r2SCAN predicts that In4AsPSb2 in I-4 (-1% uniaxial strain along [001]) has a lowest zone-center optical phonon frequency (negative if imaginary) of 48.12 1/cm.
SevenNet-0 (machine-learned potential) gives CsRbLa2O4 in P-6m2, No. 187 a lowest zone-center optical phonon frequency (negative if imaginary) of 31.51 1/cm.
PET-OMat-S (machine-learned potential) predicts that V2Mn3Al in Cmmm has a lowest zone-center optical phonon frequency (negative if imaginary) of 169.3 1/cm.
PBEsol gives Cu2MgSiS4 in Pc, No. 7 a lowest zone-center optical phonon frequency (negative if imaginary) of 67.23 1/cm.